| Compound | Space group | System | Theory | Theoretical min. direct gap [eV] |
|---|---|---|---|---|
| Li₂SnF₆ | P321 | (101̄0) plane strained biaxially by +1% | GW (G0W0 from PBEsol) | 9.637 |